First-principles data

Na5Ca3Mn2Se10 (C2/m); DFT (r2SCAN); formation energy from the elements -1.3 eV atom⁻¹
CaCd2 (Fd-3m); DFT (PBE); formation energy from the elements -0.3 eV atom⁻¹